## CaZnGe in P6_3/mmc
r2SCAN results
permittivity at 633 nm (ε1): 18
permittivity at 633 nm (ε2): 25

## CH7N7O4 in P-1
r2SCAN+rVV10 results
nearest neighbours (H–N): 1.01 Å
nearest neighbours (O–N): 1.22 Å
nearest neighbours (C–N): 1.32 Å
nearest neighbours (N–N): 1.36 Å

## Y3Ag3ZrTe8 in R-3m
r2SCAN+rVV10 results
volume: 30.1 Å³ per atom

## In3SbS2 in Pmn2_1
r2SCAN+rVV10 results
electrons per atom (filled shells, In 5s): 1.3
band centre from the Fermi level (filled shells, In 5s): -4.94 eV
electrons per atom (filled shells, In 5p): 1.5
electrons per atom (filled shells, Sb 5s): 1.5
band centre from the Fermi level (filled shells, Sb 5s): -9.49 eV
electrons per atom (filled shells, Sb 5p): 3.4

## NiFeS4 in P2_1/c
HSE06 results
computed least direct gap: 2.19 eV

## MnCr4Te8 in R-3m
r2SCAN+rVV10 results
computed band gap: 0.00 eV

## K5PdO2I in P4/mmm
r2SCAN+rVV10 shifted to the HSE06 gap results
computed onset above band gap: 0.30 eV
onset of direct absorption at 10 per μm: 2.79 eV
direct absorption at 589 nm: 1.8 per μm
efficiency of an ideal solar cell 0.5 μm thick by direct absorption: 15.9 %

## BeAlB in F-43m
r2SCAN results
volume: 10.1 Å³ per atom

## Ca6Co(CN2)2N3 in P2_12_12
HSE06 results
computed band gap: 2.35 eV

## KGdSiTe4 in P2_1
r2SCAN+rVV10 results
computed band gap: 1.43 eV

## SrMg3Zn in P2_1/m
r2SCAN results
permittivity at 633 nm (ε1): -18
permittivity at 633 nm (ε2): 16

## NaAg2SnF8 in P2/m
r2SCAN+rVV10 results
mean spins with what they induce (Ag): 0.50 μB

## SrNiIn5 in P4/mmm
r2SCAN results
volume: 23.9 Å³ per atom

## CsMgScI6 in P312
r2SCAN shifted to the HSE06 gap + SOC results
onset of direct absorption at 1 per μm: 3.25 eV
computed onset above band gap: 0.07 eV
onset of direct absorption at 10 per μm: 3.50 eV
direct absorption at 589 nm: 0.00 per μm
efficiency of an ideal solar cell 0.5 μm thick by direct absorption: 2.5 %

## LaPtAgAl2 in P4/nmm
r2SCAN results
nearest neighbours (Pt–Al): 2.48 Å
nearest neighbours (Ag–Al): 2.66 Å
nearest neighbours (La–Pt): 3.34 Å

## Sr3Zn2Si2 in C2/m
r2SCAN results
unscreened plasma energy of free electrons: 2.47 eV
least unscreened plasma energy over polarisations: 1.98 eV
lowest plasmon: 11.53 eV
sunlight absorbed by an opaque piece: 56 %
daylight through a 10 nm film: 34 %
width of hyperbolic range: 0.00 eV